First-principles data

Crystal; System; Theory; Remark; Thermochemical threshold energy at 0 K [eV]
gas-phase dissociative ionization e⁻ + SiMe3(CH2tBu) → SiMe3⁺ + CH2tBu + 2 e⁻; -; ωB97M-V//ωB97X-D3(BJ); not checked against measurements; 9.91
fragmentation of an isolated InCl₂(PH₃) molecule into InCl₂⁻ and PH₃ upon electron attachment; -; CCSD(T)//ωB97X-D3(BJ); not checked against measurements; -2.93
the gas-phase dissociative ionization e⁻ + BH3(NCMe) → BH2(NCMe) + H⁺ + 2 e⁻; NCMe: acetonitrile; CCSD(T)//ωB97X-D3(BJ); not checked against measurements; 16.87
the gas-phase dissociative electron attachment e⁻ + TiCl3(SMe) → TiCl3⁻ + SMe; -; r2SCAN-D4//ωB97X-D3(BJ); not checked against measurements; 1.07
gas-phase dissociative electron attachment e⁻ + Te(SiMe3)Cl → TeCl⁻ + SiMe3; -; r2SCAN-D4//ωB97X-D3(BJ); not checked against measurements; 0.47
dissociative electron attachment to gas-phase H₃PO₄ forming OH⁻ and PO(OH)₂; parent molecule: phosphoric acid; CCSD(T)//ωB97X-D3(BJ); not checked against measurements; 3.43
the gas-phase dissociative ionization e⁻ + MoO(OMe)2 → MoO(OMe)⁺ + OCH3 + 2 e⁻; -; CCSD(T)//ωB97X-D3(BJ); "not checked against measurements; some of this molecule's thresholds have a large triples correction; a ground state's spin is unsure"; 11.72
gas-phase dissociative ionization e⁻ + AlMe(NHMe) → AlMe + NHMe⁺ (rearranged) + 2 e⁻; -; B2GP-PLYP-D3(BJ)//ωB97X-D3(BJ); not checked against measurements; 8.66
gas-phase dissociative ionization e⁻ + Mg(OH)(OEt) → Mg(OH) + OEt⁺ (rearranged) + 2 e⁻; -; ωB97M-V//ωB97X-D3(BJ); not checked against measurements; 10.31
gas-phase reaction e + TeF₂ → TeF + F⁺ + 2e; -; PBE0-D3(BJ)//ωB97X-D3(BJ); not checked against measurements; 20.97
dissociative attachment of an electron to an isolated Se(NH₂) molecule yielding NH₂⁻ and atomic Se; -; r2SCAN-D4//ωB97X-D3(BJ); not checked against measurements; 2.20
gas-phase dissociative electron attachment e⁻ + Nb(NMe2)2 → Nb(NMe2)⁻ + NMe2; -; r2SCAN-D4//ωB97X-D3(BJ); not checked against measurements; 3.03
the gas-phase dissociative ionization e⁻ + Si(OH)(OMe)2 → Si(OH)(OMe) + OCH3⁺ (rearranged) + 2 e⁻; -; ωB97M-V//ωB97X-D3(BJ); not checked against measurements; 9.79
gas-phase ion-pair formation e⁻ + nPrCHO → CH3CH2CH2CO⁺ + H⁻ + e⁻; parent molecule: butanal; r2SCAN-D4//ωB97X-D3(BJ); not checked against measurements; 9.65
gas-phase dissociative ionization e⁻ + Si(O)MeCl → SiMeCl⁺ + O + 2 e⁻; -; CCSD(T)//ωB97X-D3(BJ); not checked against measurements; 14.74
gas-phase dissociative electron attachment e⁻ + GaH2(OiPr) → GaH2 + OiPr⁻; -; B2GP-PLYP-D3(BJ)//ωB97X-D3(BJ); not checked against measurements; 2.41
gas-phase dissociative ionization e⁻ + GeF4(thf) → GeF3(thf) + F⁺ + 2 e⁻; thf: tetrahydrofuran; r2SCAN-D4//ωB97X-D3(BJ); not checked against measurements; 22.73
the gas-phase ion-pair formation e⁻ + Ir(OMe)2 → Ir(OMe)⁻ + OCH3⁺ (rearranged) + e⁻; -; ωB97M-V//ωB97X-D3(BJ); "not checked against measurements; a ground state's spin is unsure"; 9.35
gas-phase dissociative electron attachment e⁻ + SiF(OMe)3 → SiF(OMe)2⁻ + OCH3; -; ωB97M-V//ωB97X-D3(BJ); not checked against measurements; 3.52
gas-phase ion-pair formation e⁻ + V(NEtMe) → V⁻ + NEtMe⁺ (rearranged) + e⁻; -; CCSD(T)//ωB97X-D3(BJ); not checked against measurements; 7.82
the gas-phase dissociative ionization e⁻ + SbO2Cl → SbO2 + Cl⁺ + 2 e⁻; -; CCSD(T)//ωB97X-D3(BJ); not checked against measurements; 15.58
gas-phase dissociative electron attachment e⁻ + YH(NHMe)2 → Y(NHMe)2 + H⁻; -; ωB97M-V//ωB97X-D3(BJ); not checked against measurements; 2.38
reaction RuO₂F(g) + e⁻ → RuOF⁺(g) + O⁻(g) + e⁻; -; ωB97M-V//ωB97X-D3(BJ); "not checked against measurements; unsure, as CCSD(T) disagrees"; 11.94
gas-phase dissociative electron attachment e⁻ + In(allyl)2 → In(allyl) + allyl⁻; -; CCSD(T)//ωB97X-D3(BJ); "not checked against measurements; a structure keeps a stray imaginary mode"; -0.16
gas-phase DI channel e⁻ + POI → 2e⁻ + PO⁺ + I; -; PBE0-D3(BJ)//ωB97X-D3(BJ); not checked against measurements; 11.04
I atom elimination from FeI(CO)₂ upon gas-phase electron capture to leave the Fe(CO)₂⁻ anion; -; B2GP-PLYP-D3(BJ)//ωB97X-D3(BJ); "not checked against measurements; a ground state's spin is unsure"; 2.29
fragmentation of an isolated MgCl(NH₂) molecule into MgCl⁻ and NH₂ upon electron attachment; -; B2GP-PLYP-D3(BJ)//ωB97X-D3(BJ); not checked against measurements; 2.00
Cl atom elimination from TeCl₂ upon gas-phase electron capture to leave the TeCl⁻ anion; -; B2GP-PLYP-D3(BJ)//ωB97X-D3(BJ); not checked against measurements; 0.20
gas-phase DI channel e⁻ + SiFCl₂I → 2e⁻ + SiFCl₂⁺ + I; -; r2SCAN-D4//ωB97X-D3(BJ); not checked against measurements; 11.36
gas-phase dissociative electron attachment e⁻ + Ru(C4H6)(CO)2 → Ru(CO)2⁻ + 1,3-C4H6; ligand: butadiene; B2GP-PLYP-D3(BJ)//ωB97X-D3(BJ); not checked against measurements; 1.41
reaction CHFBr₂(g) + e⁻ → CFBr₂⁺(g) + H⁻(g) + e⁻; -; r2SCAN-D4//ωB97X-D3(BJ); not checked against measurements; 11.21
gas-phase dissociative electron attachment e⁻ + ZrCp2Cl2 → ZrCpCl2⁻ + Cp; -; ωB97M-V//ωB97X-D3(BJ); "not checked against measurements; a ground state's spin is unsure"; 2.83